First-principles data

Crystal	Symmetry	Method	Result
AuPd2Nb	#59	r2SCAN meta-GGA	n(Nb 4d) per atom summed over filled states 4.1; occupied Nb 4d band centre relative to E_F -2.91 eV; n(Pd 4d) per atom summed over filled states 9.2; occupied Pd 4d band centre relative to E_F -3.43 eV; n(Au 5d) per atom summed over filled states 9.5; occupied Au 5d band centre relative to E_F -5.38 eV
Cu2IrO5	C2/c	r2SCAN meta-GGA	ratio of bulk to shear moduli (K/G) 2.67; speed of sound (longitudinal) 5.42 km/s; transverse wave speed c_T 2.71 km/s; mean sound speed 3.04 km/s; θ_Debye 416 K; theoretical minimum κ_L 1.3 W m⁻¹ K⁻¹
Pt2TaSe3	#11	r²SCAN+rVV10	plasma frequency ω_p 2.42 eV; square root of the mean-square Fermi velocity 3.70 ×10⁵ m/s; resistivity–mean free path product (ρλ) 32.7 ×10⁻¹⁶ Ω m²; min. plasma freq. 1.07 eV; largest intraband plasma frequency 3.42 eV; ρ_0λ along the best axis 17.4 ×10⁻¹⁶ Ω m²
Mn5SnP6O24	#1	HSE06 hybrid DFT	calculated E_g 1.95 eV